Calculated properties

crystal; symmetry; theory; result
Ni2Al2Si; P-3m1; r2SCAN; "average volume of nickel atoms by Bader partitioning 18.6 Å3; average volume of aluminum atoms by Bader partitioning 6.6 Å3; average volume of silicon atoms by Bader partitioning 14.2 Å3"
C11H10Br2N4; C2/c; r²SCAN+rVV10; "average volume of carbon atoms by Bader partitioning 9.4 Å3; average volume of hydrogen atoms by Bader partitioning 5.8 Å3; average volume of nitrogen atoms by Bader partitioning 14.8 Å3; average volume of bromine atoms by Bader partitioning 37.0 Å3"
ZnAu2O4; I41/amd; r2SCAN; "average volume of zinc atoms by Bader partitioning 11.4 Å3; average volume of gold atoms by Bader partitioning 17.0 Å3; average volume of oxygen atoms by Bader partitioning 13.4 Å3"
fcc Nd; -; r2SCAN; average volume of neodymium atoms by Bader partitioning 35.3 Å3
Cs2Cd3Cl8; C2/m; r²SCAN+rVV10; "average volume of cesium atoms by Bader partitioning 38.3 Å3; average volume of cadmium atoms by Bader partitioning 16.0 Å3; average volume of chlorine atoms by Bader partitioning 32.3 Å3"
ordered W0.8125Mo0.1875; Amm2; r2SCAN; "average volume of tungsten atoms by Bader partitioning 16.1 Å3; average volume of molybdenum atoms by Bader partitioning 14.9 Å3"
ordered RuGa0.5Al0.5; P4/mmm; r2SCAN; "average volume of ruthenium atoms by Bader partitioning 18.9 Å3; average volume of gallium atoms by Bader partitioning 10.8 Å3; average volume of aluminum atoms by Bader partitioning 5.0 Å3"
Ba3Ag2Ge2; C2/m; r2SCAN; "average volume of barium atoms by Bader partitioning 30.3 Å3; average volume of silver atoms by Bader partitioning 30.0 Å3; average volume of germanium atoms by Bader partitioning 36.8 Å3"
CaMn2(PO4)2; C2/c; r²SCAN+U; "average volume of calcium atoms by Bader partitioning 12.4 Å3; average volume of manganese atoms by Bader partitioning 11.1 Å3; average volume of phosphorus atoms by Bader partitioning 2.8 Å3; average volume of oxygen atoms by Bader partitioning 15.7 Å3"
PdPt3Al4; R3; r2SCAN; "average volume of palladium atoms by Bader partitioning 20.4 Å3; average volume of platinum atoms by Bader partitioning 24.7 Å3; average volume of aluminum atoms by Bader partitioning 5.3 Å3"
Sr2AgIn; P21/m; r2SCAN; "average volume of strontium atoms by Bader partitioning 24.2 Å3; average volume of silver atoms by Bader partitioning 40.4 Å3; average volume of indium atoms by Bader partitioning 48.5 Å3"
Hf2TiNi3PdAs4; Pm; r2SCAN; "average volume of hafnium atoms by Bader partitioning 13.3 Å3; average volume of titanium atoms by Bader partitioning 10.4 Å3; average volume of nickel atoms by Bader partitioning 12.7 Å3; average volume of palladium atoms by Bader partitioning 18.5 Å3; average volume of arsenic atoms by Bader partitioning 20.4 Å3"